r2SCAN+rVV10 gives the band of the rock of CH3 bonded to Si (mixed with the motion of the slab's own bonds; the higher in wavenumber of 2 such; 11 modes per cell) on amorphous SiO2 with 4.1 Si-CH3 per nm² (1.5 nm² cell) (remark: such values missed their lab check in r2SCAN+rVV10; one small patch, and a learned potential made the glass; less sure, as it couples to atoms that were held) a harmonic band position averaged over modes with intensities as weights of 816 cm-1 and a harmonic frequency with H replaced by D of 709 cm-1.